Simulation summary

| crystal | space group | case | method | remark | result |
|---|---|---|---|---|---|
| La2AuGa7 | P-4m2 | neutral He interstitial, 30-atom cell, from the pure elements | r2SCAN+D4 | doubtful: it includes the strain energy of another functional's geometry | defect formation enthalpy ΔH_f 1.9 eV |
| Ga8 S2 Se5 Te1 | P3m1 | - | PBEsol+D3 | - | calculated max. energy gap near E_F 0.486 eV; calculated HOMO-LUMO energy gap ΔE_HL 0.486 eV |
| Co2 Fe1 Rh1(100) surface | I-4m2 | 7.2 Å thick | PET-OMat-S (machine-learned potential) | - | E_surf 2.4 J/m² |
| B19 MoRh(100) surface | - | 11.0 Å thick | HSE03 | - | electronic DOS in a window of about ±0.2 eV centered on the Fermi energy 0.735 states/eV per atom |
| F1 Mn1 Se1 | P3m1 | isolated sheet, 2-layer | r²SCAN | doubtful | electron work function 5.6 eV |
| Al1 Ti1(010) surface | Pmma | 13.5 Å thick | HSE | - | electronic DOS in a window of about ±0.2 eV centered on the Fermi energy 0.555 states/eV per atom |
| Mg2Ge | P4/nmm | Cd substituting for Mg (12-fold site), 1 in 16 | GGA-PBEsol | - | substitutional energy 0.3 eV |
| Fe2 Sn1 U2(100) surface | P4/mbm | 3.6 Å thick | vdW-DF-cx+SOC | - | calculated VBM–CBM gap 0.0 eV |
| K2O | P42/mnm | - | HSE | - | calculated VBM–CBM gap 1.8 eV |
| ordered AlP0.5As0.5(110) surface | I-42d | 9.8 Å thick | DFT-LDA | doubtful: it includes the strain energy of another functional's geometry | E_surf 1.0 J/m² |
| O4 Sn2 Ti1 | P4_2/mbc | Sc substituting for Sn, site fraction 1/8 | r²SCAN | doubtful: it includes the strain energy of another functional's geometry | substitutional energy -3.3 eV |
| Ba1 S3 V1 | - | film with its surfaces parallel to the (110) planes, thickness ~11 Å, Se replacing the outermost S atoms | SOGGA | - | total magnetic moment per atom 0.1 μB per atom |
| SrInAlGe2 | P3m1 | Sn substituting for Al, 1 in 9 | GGA-PBEsol | - | electronic DOS in a window of about ±0.4 eV centered on the Fermi energy 0.173 states/eV per atom |
| ordered Hf0.25Zr0.75Bi | Pmmn | neutral Zr antisite on the Hf site, 32-atom host supercell | vdW-DF-C09 | - | electronic DOS in a window of about ±0.4 eV centered on the Fermi energy 0.599 states/eV per atom |
| CoCuPt2NiAl5 | Amm2 | - | PBEsol+DMFT | - | calculated VBM–CBM gap 0.0 eV |
| Al3 Ni5(100) surface | Pbam | 7.4 Å thick | MEAM (force field) | - | E_surf 1.9 J/m² |
| Mo1 S8 Ta1 W2 | Cm | neutral Mo antisite on the W site (site 2 of 2), 24-atom host supercell | rVV10 | doubtful: it relaxed to a cell whose proportions differ from the given one's by over 8% | electronic DOS in a window of about ±0.4 eV centered on the Fermi energy 0.276 states/eV per atom |
| Ca1 I4 Li2(010) surface | C2/m | 11.4 Å thick | DFT-LDA | - | E_vac − E_VBM 5.9 eV |
| Hf1 Ni1 Si2 Ti1(100) surface | I-4m2 | 3.8 Å thick | r²SCAN | - | average distance from each atom to its closest neighbor 2.419 Å; film thickness (nucleus to nucleus) 3.361 Å; minimum interatomic distance 2.273 Å |
| Au3Sn2Bi2 | C2/m | (110) surface, 8.1 Å film | BEEF-vdW | - | electron work function 4.2 eV |
| ScAg2Zn | P4mm | neutral Sc vacancy, 32-atom cell | r²SCAN | - | electronic DOS in a window of about ±0.4 eV centered on the Fermi energy 0.531 states/eV per atom |
| In3 P2 Sb1(110) surface | Cmc2_1 | 12.7 Å thick | vdW-DF3-opt2 | - | electron affinity 4.3 eV |
| Au1 Ga1 Te3(010) surface | P-1 | 12.8 Å thick | r²SCAN | doubtful: it includes the strain energy of another functional's geometry | E_surf 0.2 J/m² |
| La4 Sc1 Y4(100) surface | I4/mmm | 10.6 Å thick | GGA-PBEsol | - | E_surf 1.1 J/m² |